Simulation summary

Q: What does r²SCAN+rVV10 give for CuCl (space group Pa-3)?
A: The energy of formation is -0.57 eV/atom.
When CuCl (F-43m) is measured, the formation enthalpy is -137 kJ/mol (298 K).